- Au migration along the Σ5 (210)[001] symmetric tilt grain boundary in fcc Rh: RPBE (remark: the same calculation in r2SCAN missed its lab check) energy of the segregated solute minus that at its most stable site in bulk Rh -0.72 eV
- Mg diffusion along the coincidence interface of Rh(111) with Al-terminated α-Al2O3(0001), matched at 3:1 surface cells, rotated by 30°, Al2O3 strained by -2.2% and -2.2%: PBEsol (remark: the same calculation in r2SCAN missed its lab check; an idealized interface; the cell's two interfaces act on each other across the thin layer) energy of the segregated solute minus that at its most stable site in bulk Rh -0.51 eV
- H diffusion along the coherent interface of Rh(111) with Ru(0001), coincidence lattice with 1:1 surface cells, θ = 0°, ε(Ru) = -0.6%, -0.6%: r2SCAN (remark: this method missed its lab check; an idealized interface) energy of the segregated solute minus that at its most stable site in bulk Rh -0.04 eV
- Co diffusion along the coincidence interface between Rh (111) and the (0001) face of β-Si3N4, 25:3 lattice match, 30° rotation, strains of 2% and 2% in Si3N4: RPBE (remark: the same calculation in r2SCAN missed its lab check; an idealized interface) energy of the segregated solute minus that at its most stable site in bulk Rh -0.23 eV
- sulfur interfacial diffusion at the coincidence-lattice interface of Rh(111) against Ta-terminated WC-type TaN(0001), 16:13 lattice match, 13.9° rotation, strains of 1.5% and 1.5% in TaN: RPBE (remark: the same calculation in r2SCAN missed its lab check; an idealized interface; may depend on the cell's width) energy of the segregated solute minus that at its most stable site in bulk Rh -0.58 eV
- migration of fluorine in the plane of the coincidence interface between Rh(111) and the N-terminated (111) face of TiN, 16:13 lattice match, 13.9° rotation, strains of -0.4% and -0.4% in TiN: PBEsol (remark: the same calculation in r2SCAN missed its lab check; an idealized interface; metastable, as the host can rebuild around the defect; some host atoms leave their sites in the lowest form) energy of the segregated solute minus that at its most stable site in bulk Rh -1.62 eV